RPBE ΔSCF on r²SCAN+rVV10 geometries gives a surface Co atom (bonded to 7 Si, and to Si of the adsorbate; 0.4 Å below the adsorbate-free surface's top heavy atom) beside intact adsorbed SiH2(NMe2)2 on bare CoSi2(111), ending in a Si-Co-Si trilayer (coverage 0.91 per nm²) (remark: its lab check passed, but had no case like this; partly dissociated, with a bond stretched by over 18%) a Co 2p3/2 BE shift from the substrate signal of 0.09 eV.